Simulation summary

compound	case	theory	remark	result
H-terminated Si(110) (one H per surface Si atom)	etch step (*Si)(*SiH)2SiH + HF(g) → (*Si)(*SiH)2SiF + H2(g) (HF replacing H), 1.25 nm² cell	HSE06-D3(BJ)//r2SCAN+rVV10 with a ωB97M-V cluster correction	r2SCAN+rVV10 missed its lab check on barriers	E(TS) − E(adsorbed reactants) 1.52 eV; barrier height relative to the separated reactants 1.41 eV; reverse barrier height measured from the adsorbed product state 2.39 eV
amorphous SiO2 with 4.1 OH per nm²	etch step (*O)2Si(OH)2 + HF(g) → (*O)SiF(OH)2 + *OH (HF breaking the Si-O back bond, with a neighbouring group of the surface as the proton's relay), at a site where one Si atom starts bonded to O at 1.60, O at 1.63, O at 1.64, O at 1.64 Å, 1.45 nm² cell	RPBE//r2SCAN+rVV10	r2SCAN+rVV10 missed its lab check on barriers; one patch of a glass that a learned potential made; one site of one small amorphous model; the surface is metastable, as it has a lower form	forward activation barrier starting from the adsorbed reactant 2.00 eV; TS energy relative to separated reactants 1.82 eV; reverse activation barrier, E_a,rev 2.01 eV